First-principles data

Crystal	Symmetry	Method	Result
CsIF2	P4/mmm	r²SCAN+rVV10	mass per unit volume 4.42 g/cm3; cohesive energy E_c 3.00 eV per atom
Ag4TeS7	P1	DFT-r2SCAN	mass per unit volume 4.58 g/cm3; decomposition energy ΔE_d (compound minus competing phases) 65 meV per atom; cohesive energy E_c 2.89 eV per atom